DFT results

| Crystal | Symmetry | Case | Functional | Remark | Result |
|---|---|---|---|---|---|
| CH4 adsorbed on bare anatase TiO2(101) | - | coverage 0.86 per nm², intact | HSE06-D3//r2SCAN+rVV10 | - | adsorption energy (negative if bound) -0.27 eV |
| solid In(acac)(Me)2 | - | molecular crystal, SG P-1, 2 f.u./primitive cell | r2SCAN+rVV10//rev-vdW-DF2 | the same calculation in rev-vdW-DF2 missed its lab check on differences between like compounds; melting and decomposition are ignored | log10 of the vapor pressure in Pa (0 °C) -2.7; log10 of the vapor pressure in Pa (25 °C) -1.1; log10 of the vapor pressure in Pa (50 °C) 0.3; log10 of the vapor pressure in Pa (100 °C) 2.5; sublimation temperature at a vapor pressure of 1 Torr 365 K |
| elementary step cyclo[CCH2CHCHCHCHCHCH]* ⟶ cyclo[CCHCHCHCHCHCHCH]* + H* on the Al-terminated (001) facet of θ-phase CuAl2 | - | - | rev-vdW-DF2 | - | C-H distance in the transition state (breaking bond) 1.65 Å; magnitude of the transition state's imaginary frequency (rigid slab) 633 cm-1; net Bader charge on the adsorbate in the transition state -2.38 e; zero-point correction to the forward barrier -0.18 eV |
| α-quartz SiO2(0001) with a geminal silanol density of 9.7 nm⁻² | - | etch step (*O)SiF3 + PF5(g) → *OPF4 + SiF4(g) (PF5 breaking the last Si-O back bond; once the site has reacted with 1 HF), computational cell spanning 1.44 nm² in the surface plane | rev-vdW-DF2//r2SCAN+rVV10 | r2SCAN+rVV10 missed its lab check on barriers; includes a rearrangement after desorption; the saddle covers only part of the step | overall barrier (largest rise from any state to a later one, desorption included) 3.09 eV |
| amorphous Si3N4 with surface densities of 4.3 NH2 and 4.3 NH per nm² | - | bis(ethylcyclopentadienyl)ruthenium adsorbed on a full inhibitor layer of acetic acid (bound by AcOH + NH2* → C2H3O2* + NH3; 4.3 per nm²), less one molecule per cell,, cell footprint 1.16 nm² | transition-state theory on rev-vdW-DF2//r2SCAN+rVV10 | not checked against measurements; one patch of a glass that a learned potential made; the slab has a lower form; with estimated vibrations | Arrhenius activation energy of molecular desorption (250 °C) 0.69 eV; log10 of the rate constant of molecular desorption in s⁻¹ (150 °C) 9.9; log10 of the rate constant of molecular desorption in s⁻¹ (250 °C) 11.5; log10 of the rate constant of molecular desorption in s⁻¹ (350 °C) 12.6 |
| Ga2O3 with an amorphous structure | - | O atom (bonded to 4 Ga at 1.87 to 2.32 Å), defect-free, melt-quenched sample 1 | r2SCAN with semicore states | such values missed their lab check; a learned potential made the glass; the sign means little, as η is near 1 | quadrupole coupling C_Q of ¹⁷O -2.24 MHz |
| gas-phase DEA channel NHBr2 + e⁻ → NBr2⁻ (as loosely bound fragments) + H | - | - | CCSD(T)//ωB97X-D3(BJ) | not checked against measurements | thermochemical threshold energy at 0 K 1.20 eV |
| gas-phase reaction BCl2(NEtMe) → BCl2 + NEtMe | - | - | ωB97M(2)//PBE0-D3(BJ) | not checked against measurements | bond dissociation enthalpy at 298 K 529.9 kJ/mol |
| clean Si(100)-p(2×2) with buckled dimers | - | surface Si atom (bonded to 3 Si, and to O of the adsorbate; 0.3 Å below the adsorbate-free surface's top heavy atom) beside reacted HCOOH (split into CHO2 (on Si) and H (on Si)), coverage 0.85 × 10¹⁴ cm⁻² | r2SCAN ΔSCF on r2SCAN+rVV10 geometries | other products may be lower | core-level Si 2p3/2 binding energy (from the vacuum level of the adsorbate-free surface, calibrated to one measured line) 105.17 eV; core-level Si 2p3/2 binding-energy shift (relative to the substrate's own line) 0.93 eV; initial-state part of the Si 2p3/2 shift (relative to the substrate's own line) 0.61 eV; final-state (screening) part of the Si 2p3/2 shift (relative to the substrate's own line) 0.32 eV |
| V_OH defect (one H inside an O vacancy) in a-In-Ga-Zn-O with In:Ga:Zn = 2:3:1 | - | sample size 24 (sites that can act as electron traps), Fermi level at EC | DD-PBE0 | a learned potential made the glass; not checked against measurements | share of sites whose stable charge is +1 67 %; share of sites whose stable charge is -1 33 % |
| MoBr adsorbed on the Mo/N-terminated (001) surface of β-Mo2N | - | - | optB88-vdW//rev-vdW-DF2 | the same calculation in rev-vdW-DF2 missed its lab check | formation energy (against Mo(s), HBr(g) and H2(g)) -0.58 eV |
| PdSi | #62 | 0.2 atomic percent excess silicon | RPBE + dilute-defect thermodynamics | the same calculation in r2SCAN missed its lab check on diffusion in compounds; a lower path may exist | effective activation energy at 300 °C of diffusion by the Pd vacancy, formation plus migration (along c) 2.15 eV; effective activation energy at 300 °C of diffusion by the Pd antisite-vacancy pair, formation plus migration (along c) 5.37 eV; effective activation energy at 300 °C of diffusion by the Si antisite-vacancy pair, formation plus migration (along c) 1.87 eV; effective activation energy at 300 °C of diffusion by the divacancy, formation plus migration (along c) 2.20 eV |